- non-crystalline InGaZnO4 formed by cooling at 270 kelvin per picosecond, Ga atom (bonded to 4 O; 3.09 Å from the defect) at interstitial H (charge -1; as H on metal; nearest metals Ga at 1.6 Å, Zn at 2.3 Å, Zn at 2.5 Å, In at 3.1 Å and Ga at 3.1 Å): LAK on r2SCAN geometries (remark: such values missed their lab check; a learned potential made the glass; usually not the lowest form at this charge) gallium-71 quadrupolar coupling C_Q 20.9 MHz
- amorphous Al2O3 with 7.2 OH/nm², 1-hexyne adsorbed, slab cell with a surface area of 1.11 nm²: optB88-vdW//r2SCAN+rVV10 (remark: not checked against measurements; includes a surface proton's move; one patch of a glass that a learned potential made; the slab has a lower form) E_ads of the molecule (negative = bound) -0.98 eV